{"formula": "Me-amd* + SiH2* formation from SiH2N(C(CH3)(NCH3))(CH3)* on (110)-oriented, Ru/Si-terminated RuSi in its CsCl-type phase", "case": "Me-amd: N,N'-dimethylacetamidinate", "xc": "rev-vdW-DF2", "r(N···Si) of the scissile bond in the transition structure [Å]": 2.67, "magnitude of the TS imaginary frequency with the slab atoms held fixed [cm⁻¹]": 98, "net atomic Bader charges summed over the adsorbate in the transition state [e]": -0.30, "zero-point energy correction to the forward activation energy [eV]": -0.05}
{"formula": "Dy2O3", "sg": "#206", "case": "substitutional In on the Dy site, Wyckoff 8a site, 6-fold coordinated by O, mean neighbour distance 2.28 Å", "xc": "DD-RSH-CAM", "remark": "this charge state isn't settled", "In–O nearest-neighbour bond length for charge -2 [Å]": 2.53, "off-center displacement of In (charge state -2) [Å]": 0.42}
{"formula": "non-crystalline SiO2 with 1 mol of OH per 6 mol of Si (simulation cell Si36O75H6)", "case": "one HF molecule, bottleneck of one cell, ring = 9 Si + 9 O, d(bottleneck center–nearest atom) = 2.14 Å in the unperturbed host, guest–host d_min = 1.54 Å for H···O", "xc": "r2SCAN+rVV10", "remark": "not checked against measurements; the glass is a bond-switching model", "gas permeation barrier, taken as the maximum insertion energy along the easiest path through the glass with respect to the free gas [eV]": 0.26, "diffusion barrier (highest point on the lowest-barrier path through the glass, relative to the lowest-energy site) [eV]": 0.82, "ΔZPE (permeation barrier) [eV]": 0.09}
{"formula": "unsupported (01-12) slab of corundum-type α-Ga2O3 (space group R-3c) containing 6 cation layers", "case": "bare slab, Miller indices for a 5.0 × 5.0 × 13.4 Å cell", "xc": "r2SCAN+rVV10", "remark": "not checked against measurements; the k-mesh can miss a band edge", "ionisation energy (mean of both faces) [eV]": 6.92, "χ (mean of both faces) [eV]": 4.09, "theoretical band-gap energy (counting any surface states) [eV]": 2.83}
{"formula": "gas-phase dissociation AlMe2(NHMe) → AlMe(NHMe) + CH3", "xc": "ωB97M-V//ωB97X-D3(BJ)", "remark": "not checked against measurements", "BDE(0 K) [eV]": 3.68}
{"formula": "interstitial hydrogen in amorphous InGaZnO4 quenched at 270 K/ps", "case": "structure 6, 168 atoms per cell", "xc": "HSE06 + transition-state theory with r2SCAN prefactors", "remark": "a learned potential made the glass; the activation energy is too high, to judge by measurements", "log D (base 10, D in cm²/s) at 300 °C with EF pinned at the CBM and trapping in the -1 charge state": -13.4}
{"formula": "diamond cubic Si", "sg": "Fd-3m", "case": "Al on Si's site next to Zn on Si's site, charge 0, spin 1/2, about Cs symmetry, nucleus: Si with 4 Si at 2.35 to 2.36 Å, 3.8 Å from the atom with the most spin, mean of 2 alike", "xc": "HSE", "remark": "the cell is far too small for this state; the isotropic part lacks core polarization", "smallest-magnitude principal value of the ²⁹Si hyperfine tensor [MHz]": -1.24, "intermediate-magnitude principal value of the ²⁹Si hyperfine tensor [MHz]": -1.61, "silicon-29 hyperfine interaction along the principal axis of strongest coupling [MHz]": -12.8}
{"formula": "β-ZrF4 (100) surface", "case": "reaction Zr(acac)2* + 2 F* → Zr vacancy + ZrF2(acac)2(g) at a top Zr atom (originally bonded to 6 F), in-plane supercell area: 1.54 nm2", "xc": "HSE06-D3(BJ)//r2SCAN+rVV10", "remark": "not checked against measurements; crowded by its periodic images", "etch product desorption energy [eV]": 4.14}
{"formula": "loss of one H atom from adsorbed CHC(C)O to the Mo(111) surface, leaving CC(C)O* and H*", "xc": "harmonic transition-state theory on RPBE//rev-vdW-DF2", "log₁₀ of the forward rate constant kf (s⁻¹) at 200 °C": -0.3, "log₁₀ of the forward rate constant kf (s⁻¹) at 300 °C": 2.0, "log₁₀ of the forward rate constant kf (s⁻¹) at 400 °C": 3.7, "log10 of the reverse rate constant in s⁻¹ at 300 °C, per site at unit coverages": 5.0}
{"formula": "4H-SiC", "sg": "P63mc", "case": "P on C's site next to interstitial N, 4H polytype, charge 0, C1 symmetry, local vibrational mode: the highest of 2 found about its light atoms, an asymmetric C-N-Si stretch", "xc": "RPBE at r2SCAN's lattice", "harmonic wavenumber ν̃ [cm⁻¹]": 1290}
{"formula": "2-atom Ir cluster on Ru(0001), with a full layer of H in fcc hollows", "case": "best structure found, including reacted configurations", "xc": "r2SCAN+rVV10", "remark": "this method missed its lab check; it reacts with the surface, and a lower structure may well be missing", "island binding energy per atom with respect to well-separated adatoms (> 0 if bound) [eV]": 0.52, "formation energy per atom relative to the bulk metal [eV]": 1.51, "Eb/n relative to isolated gas-phase atoms (positive = bound) [eV]": 6.07}
{"formula": "amorphous InGaZnO_x (In/Ga/Zn molar ratio 4/1/1)", "case": "In atom (bonded to 6 O; 3.82 Å from the defect) at interstitial H (charge -1; as H on metal; nearest metals In at 1.8 Å, In at 2.1 Å, Zn at 2.2 Å, Zn at 2.8 Å and Ga at 3.0 Å)", "xc": "LAK on r2SCAN geometries", "remark": "such values missed their lab check, which had only other elements; a learned potential made the glass; the structure isn't a minimum in HSE06; usually not the lowest form at this charge", "¹¹⁵In NMR quadrupolar coupling parameter C_Q [MHz]": -235}
{"formula": "O in place of one Ti atom 5.1 Å below the Si/Ti-terminated Ti5Si3(0001) surface", "case": "O relaxes off the site", "xc": "BEEF-vdW on rescaled rev-vdW-DF2 geometries", "remark": "the same calculation in rev-vdW-DF2 missed its lab check on pure metals; metastable, as the impurity lies lower away from the site", "substitution energy of O for Ti (O referenced to gas-phase H2O minus H2, Ti to solid Ti) [eV]": 0.45}
{"formula": "SiH2(NMe2)2 adsorbed on amorphous SiO2 with 4.1 OH per nm²", "case": "coverage 0.69 per nm², intact", "xc": "HSE06-D3//r2SCAN+rVV10", "remark": "the same calculation in r2SCAN+rVV10 missed its lab check; one small patch, and a learned potential made the glass; the surface is metastable, as it has a lower form", "ΔE_ads (negative means binding) [eV]": -1.06}
{"formula": "unimolecular decomposition SiH(SH)⁻ → SH + SiH⁻ in vacuum", "xc": "ωB97M-V//ωB97X-D3(BJ)", "remark": "not checked against measurements", "ΔE_diss(0 K) [eV]": 3.44}
{"formula": "reaction Ir(Me-amd)(CO)* → Ir(Me-amd)* + CO* on Ir(111)", "case": "Me-amd: N,N'-dimethylacetamidinate", "xc": "rev-vdW-DF2", "remark": "this method missed its lab check", "barrier height from the adsorbed reactant to the transition state [eV]": 0.57}
{"formula": "the aqueous cleavage of the Ge-Ge bond of GeH(GeH3)(SiH3)-GeH3 (a cluster model of SiGe) by water", "case": "3 further explicit waters, in pure water, direct path with no adduct", "xc": "ωB97M-V/SMD//B3LYP-D4", "remark": "this method missed its lab check", "electronic complexation energy (reactant complex minus separated reactants) [kJ mol⁻¹]": -24.8, "electronic energy of the first transition state relative to the separated reactants (2 Ge-O bonds form and Ge-Ge breaks) [kJ/mol]": 142.2, "ΔEel(INT, bond cleaved, new group on the central atom) vs. separated reactants [kJ mol⁻¹]": 121.9, "E_elec(TS2, Ge–O breaking and H transfer) − E_elec(separated reactants) [kJ mol⁻¹]": 134.6, "electronic energy ΔE of the product complex referenced to the free reactants [kJ mol⁻¹]": 6.3}
{"formula": "AlMe3 adsorbed on bare α-Al2O3(1-102)", "case": "molecular adsorption, coverage 0.82 nm⁻²", "xc": "r2SCAN+rVV10", "remark": "not checked against measurements", "adsorption energy referenced to ½ (AlMe3)2 [eV]": -2.09}
{"formula": "interstitial H in amorphous In-Ga-Zn oxide (In:Ga:Zn = 1:2:1)", "case": "mean over sites, Fermi level at the conduction band minimum, against ½H2", "xc": "r²SCAN", "remark": "a learned potential made the glass; not checked against measurements", "formation energy at charge +1 [eV]": -0.67, "defect formation energy ΔEf(q = -1) with q = -1 limited to hydride geometries [eV]": 0.99}
{"formula": "intermediate in the aqueous cleavage of the Si-Si bond of Si(SiH3)(PH2)(OH)-SiH3 (a cluster model of silicon with phosphorus) by water", "case": "3 further explicit waters, in pure water, associative path; at this point: adduct", "xc": "B3LYP-D4/C-PCM", "interatomic distance r(Si-Si) for the bond to the departing group [Å]": 2.512}
{"formula": "amorphous Si3N4 with 4.3 NH2 and 4.3 NH per nm²", "case": "reaction NH2* + CF3COOH → O2CCF3* + NH3, 1.16 nm² cell, gas at 10 Pa", "xc": "transition-state theory on r2SCAN+rVV10", "remark": "this method missed its lab check on sticking probabilities; its edge-sharing tetrahedra may be unusually reactive; one patch of a glass that a learned potential made; the slab has a lower form", "Arrhenius Ea of the reaction from the adsorbed state at 250 °C [eV]": 0.64, "log10 of the prefactor of the reaction from the adsorbed state in s⁻¹ at 250 °C": 12.6, "common logarithm of the forward reaction rate coefficient (per second, from the adsorbed state) at 250 °C": 6.4, "log10(k_rev/s⁻¹) at 250 °C": 2.5, "log10 of the reaction probability at 250 °C": -2.5}
{"formula": "gaseous Fe(tfac)2", "case": "tfac: trifluoroacetylacetonato", "xc": "ωB97M-V//PBE0-D3(BJ)", "E(triplet) − E(quintet) [kJ mol⁻¹]": 55.8}
{"formula": "gas-phase ligand exchange Pt(MeCp)(CH3)3 + BCl3 → Pt(MeCp)(CH3)2Cl + BCl2CH3", "xc": "transition-state theory with Eckart tunneling on ωB97M-V//ωB97X-D3(BJ)", "remark": "not checked against measurements; part of the path wasn't followed, so the barrier may be higher", "base-10 logarithm of the limiting high-pressure rate constant k∞ in cm³ molecule⁻¹ s⁻¹ at 100 °C": -26.1, "base-10 logarithm of the limiting high-pressure rate constant k∞ in cm³ molecule⁻¹ s⁻¹ at 200 °C": -24.0, "base-10 logarithm of the limiting high-pressure rate constant k∞ in cm³ molecule⁻¹ s⁻¹ at 300 °C": -22.6, "base-10 logarithm of the limiting high-pressure rate constant k∞ in cm³ molecule⁻¹ s⁻¹ at 400 °C": -21.6}
{"formula": "Mo(NH3)(CO)_ads → Mo(NH3)_ads + CO_ads on Mo2N(001) (β phase, Mo/N surface termination)", "xc": "harmonic transition-state theory on r2SCAN+rVV10//rev-vdW-DF2", "remark": "the same calculation in rev-vdW-DF2 missed its lab check on barriers", "log₁₀ of the forward rate constant kf (s⁻¹) at 200 °C": 7.0, "log₁₀ of the forward rate constant kf (s⁻¹) at 300 °C": 8.0, "log₁₀ of the forward rate constant kf (s⁻¹) at 400 °C": 8.8, "log10 of the reverse rate constant in s⁻¹ at 300 °C, per site at unit coverages": 9.4}